Simulation summary

3C-gallium phosphide, V(P)–Zn(Ga) complex, charge +1, spin 1/2, about C3v symmetry, nucleus: P with 4 Ga at 2.32 to 2.39 Å, 2.32 Å from the atom with the most spin, mean of 3 alike | HSE (remark: this charge is never the stable one; the isotropic part lacks core polarization) | principal ³¹P hyperfine value (smallest in size): 0.67 MHz | principal ³¹P hyperfine value (middle in size): 2.46 MHz | principal ³¹P hyperfine value (largest in size): 23.9 MHz